DFT results

Formula; Case; Theory; Remark; Result
a free-standing (100) film of 6 cation layers cut from polar orthorhombic (Pca21) ZrO2; polar axis c, with 2 H2O taken up on each face per 26 Å² cell; r2SCAN on r2SCAN+rVV10 geometries; "not checked against measurements; sensitive to the arrangement of H"; absolute vacuum-level difference between the two surfaces 0.00 eV
a free-standing (100) film of 6 cation layers cut from brookite (Pbca) TiO2; indexed on a 9.2 × 5.4 × 5.1 Å cell, with 4 H2O taken up on each face per 28 Å² cell; LDA on r2SCAN+rVV10 geometries; "not checked against measurements; some molecules are loosely bound and turn easily; sensitive to the arrangement of H"; absolute vacuum-level difference between the two surfaces 0.01 eV
free-standing (110) slab of cubic (Fm-3m) HfO2 with 8 cation layers; with 2 H2O taken up on each face per 36 Å² cell; LDA on r2SCAN+rVV10 geometries; "not checked against measurements; the film left that phase as it relaxed, and what it became depends on the search; sensitive to the arrangement of H"; absolute vacuum-level difference between the two surfaces 0.01 eV
8-cation-layer α-Al2O3(01-12) slab (corundum, R-3c) in vacuum; indexed on a 4.8 × 4.8 × 13.0 Å cell, with 1 NH3 taken up on each face per 24 Å² cell; r2SCAN+rVV10; "not checked against measurements; sensitive to the arrangement of H"; "absolute vacuum-level difference between the two surfaces 0.01 eV; change in ionization potential relative to the bare film (from the bulk VBM, averaged over both surfaces) -2.55 eV"
a free-standing (110) film of 8 cation layers cut from polar orthorhombic (Pca21) Hf0.5Zr0.5O2; polar axis c, Hf and Zr in alternate planes, with 3 × (O replaced by NH) on each face per 37 Å² cell; LDA on r2SCAN+rVV10 geometries; "not checked against measurements; sensitive to the arrangement of H"; absolute vacuum-level difference between the two surfaces 0.00 eV